DFT results

[r²SCAN+D3(BJ)] ZnGaAsS (11-20) in #160, 13.7 Å film: electron affinity = 3.67 eV
[r2SCAN] inverse trirutile Cr2WO6 (100), 6.8 Å film (remark: not the ground state): electron affinity = 5.68 eV
[HSE06] La2GeI2 in #166, 2D slab, 3 layers: electron affinity = 4.36 eV
[LDA] VRhSb (110) in #216, 4.2 Å film: electron affinity = 4.40 eV
[SCAN+rVV10] KLiZnTe2 (100) in #12, 18.0 Å film: electron affinity = 2.42 eV
[WC] ordered Mg2Si0.25Sn0.75 (111) in #221, 11.5 Å film: electron affinity = 3.26 eV
[r2SCAN] LuBiO4 (010) in #15, 16.4 Å film: electron affinity = 6.31 eV
[vdW-DF3-opt2] Cd3Hg2SeTe4 in Imm2, (100) surface, 4.6 Å film: electron affinity = 4.05 eV
[r2SCAN] PbFCl-type HoSF (100), 5.6 Å film (remark: doubtful: the cell isn't fully relaxed): electron affinity = 4.87 eV
[revTPSS] Cs2HfCl4Br2 (110) in #12, 12.7 Å film: electron affinity = 2.17 eV
[rVV10] Ti2Pt3S5Se5 in #8, 2D slab, 1 layer (remark: doubtful): electron affinity = 5.16 eV
[r2SCAN] Pb3Sn2SeTe4 in I4/mmm, (001) surface, 15.8 Å film: electron affinity = 3.49 eV
[BEEF-vdW] ordered In0.6Ga0.4As0.2Sb0.8 (100) in #44, 8.9 Å film: electron affinity = 4.24 eV
[PBEsol] Na3ScBr6 (0001) in #163, 19.4 Å film: electron affinity = 4.37 eV
[HISS] Cs2SbOF5 (100) in #107, 12.6 Å film: electron affinity = 1.86 eV
[r2SCAN] ordered InSe0.75S0.25, neutral In vacancy defect (Vac_In) (site 8 of 8) in a sheet, 32-atom cell (remark: doubtful): electron affinity = 5.93 eV
[HSE06] HfO2 (100) in #31, 8.5 Å film: electron affinity = 1.70 eV [lab value: HfO2 (phase not stated): electron affinity 2.5 eV]
[PBEsol] CdHg2STe2 in Cmc21, (010) surface, 7.7 Å film: electron affinity = 4.29 eV
[r²SCAN+rVV10] ordered Mg0.5Cd0.5S0.5Se0.5 (11-20) in #156, 10.4 Å film: electron affinity = 3.77 eV
[PBEsol] marshite (CuI), (110) face, 10.5 Å film: electron affinity = 3.03 eV [lab value: CuI (F-43m): electron affinity 3 eV]
[HSE06] ScIn2N3 (11-20) in #156, 5.2 Å film: electron affinity = 3.49 eV
[vdW-DF3-opt1] Na5InO4 (100) in #59, 11.0 Å film: electron affinity = 2.73 eV
[HSE12s] KCuSe (11-20) in #194, 6.2 Å film: electron affinity = 2.29 eV
[HSEsol] Gd2ZrO5 in Cmcm, (001) surface, 10.9 Å film: electron affinity = 0.92 eV
[WC] La3NPBi in P21/m, (110) surface, 7.7 Å film: electron affinity = 2.50 eV
[rVV10] Hf3Zr2Se10 in C2/m, sheet, 1 layer: electron affinity = 5.16 eV
[HISS] SrMg5P4 in P-3m1, (11-20) surface, 6.3 Å film: electron affinity = 3.11 eV
[LDA] ordered Ca2NCl0.5I0.5 (11-20) in #166, 9.2 Å film: electron affinity = 1.89 eV
[rVV10] ZrTi2Sn2Se10 in #12, 2D slab, 2 layers: electron affinity = 5.62 eV
[HSE06] RbAlO2 (110) in #122, 4.0 Å film: electron affinity = 1.54 eV
[HSE06] FrAuSe in Cmcm, (100) surface, 3.6 Å film: electron affinity = 2.14 eV
[PBEsol] Ta2SnO6 in C2/m, (110) surface, 14.1 Å film: electron affinity = 3.01 eV